Simulation summary

According to AM05, Ti2PtIn (space group P4/mmm) has a calculated band gap of 0.00 eV.
According to PET-OMat-S (machine-learned potential), BeLiAs (space group P63/mmc, hexagonal) has an elastic stiffness constant C44 of 16.59 GPa, a VRH Poisson's ratio of 0.221, a speed of sound (longitudinal, polycrystalline) of 5.465 km/s, a transverse elastic wave velocity in the polycrystal of 3.269 km/s and a Debye temperature from elastic constants of 429.8 K.
At the PET-MAD-S 1.6 (machine-learned potential) level, HgMgTeSe (space group Pmm2, orthorhombic) shows a V/N of 31.2 Å3/atom.
At the DFT-PBEsol level, CaScCu2Pb2 (space group P-3m1) shows a lowest zone-center optical phonon frequency (negative if imaginary) of 56.03 cm⁻¹.